Calculated properties

| crystal | symmetry | case | method | result |
|---|---|---|---|---|
| Co<sub>2</sub>Mn<sub>3</sub>O<sub>8</sub> | Pmn2<sub>1</sub>, #31 | element: O, u: Mn 0.7 | r2SCAN+U with 0.7 eV on Mn | energy to create one oxygen vacancy on a crystal facet 2.40 eV |
| FeCd<sub>3</sub>In<sub>8</sub>Sn<sub>4</sub>As<sub>16</sub> | I-4m2, #119 | - | r2SCAN+rVV10 | bulk modulus K 60 GPa |
| rocksalt MgTe | - | - | r2SCAN+rVV10 | bulk modulus K 52 GPa |
| MgSc<sub>2</sub>O<sub>4</sub> | Fd-3m, #227 | - | the study of doping limits (r2SCAN, against HSE06's band edges) | n-type doping limit (E<sub>CBM</sub> − E<sub>F</sub>) 0.58 eV; p-type Fermi level limit above E<sub>v</sub> 2.01 eV |
| V<sub>72</sub>MnGe<sub>23</sub>N<sub>24</sub> | Fmm2, #42 | - | r2SCAN meta-GGA | D<sub>calc</sub> 6.73 g/cc; E<sub>hull</sub> (compound itself excluded from the hull) 19 meV per atom; cohesive energy per atom 5.33 eV per atom; density of states at the Fermi level 0.62 per eV per atom |
| Ir<sub>3</sub>Si<sub>5</sub> | P2<sub>1</sub>/c, #14 | Mn in an interstitial position | the study of a defect (r2SCAN, against HSE06's band edges) | ΔE<sub>f</sub> of the interstitial (E<sub>F</sub> at mid-gap, μ of the pure element) 0.88 eV |
| AgAl5Se8 | F-43m | - | r2SCAN meta-GGA | D<sub>calc</sub> 4.74 g/cc; E<sub>hull</sub> (compound itself excluded from the hull) 57 meV per atom; cohesive energy per atom 3.81 eV per atom |
| La<sub>2</sub>MgNi<sub>9</sub> | R3m, #160 | - | r2SCAN meta-GGA | bulk modulus K 129 GPa |